Calculated properties

Compound  Method  Remark  Result
single Ta atom on free-standing ML 1T-PtSe2 with a top-bottom Se vacancy pair at the shortest possible separation  r2SCAN+rVV10  this method missed its lab check; may not be converged; a lower state that displaces an atom of the sheet isn't counted  binding energy (at its deepest site, against the free atom, positive if bound) 8.38 eV; energy relative to bulk Ta (at its deepest site) -0.07 eV
pristine free-standing h-BN monolayer with one H atom on its surface  RPBE-D3(0) on r2SCAN+rVV10 geometries  barely checked against measurements  binding energy (at its deepest site, against the free atom, positive if bound) 0.05 eV; energy relative to ½ H2 (at its deepest site) 2.23 eV
Ir adatom on free-standing single-layer 1H-MoS2 with a 21.8° tilt boundary of 5- and 7-fold rings containing Mo-Mo bonds  HSE06+rVV10 on r2SCAN+rVV10 geometries  the same calculation in r2SCAN+rVV10 missed its lab check  binding energy (at its deepest site, against the free atom, positive if bound) 6.59 eV; energy relative to the free atom (at the transition state for passing through) -5.46 eV; energy relative to an adatom on the pristine sheet (at its deepest site) -3.56 eV; energy relative to an adatom on the pristine sheet (at the transition state for passing through) -2.43 eV
one Na atom on a free-standing octahedral (1T) SnS2 monolayer missing one S atom from its upper face  rev-vdW-DF2 on r2SCAN+rVV10 geometries  the same calculation in r2SCAN+rVV10 missed its lab check  binding energy (at its deepest site, against the free atom, positive if bound) 2.58 eV; energy relative to the free atom (at the transition state for passing through) -0.77 eV; energy relative to an adatom on the pristine sheet (at its deepest site) -0.29 eV; energy relative to an adatom on the pristine sheet (at the transition state for passing through) 1.52 eV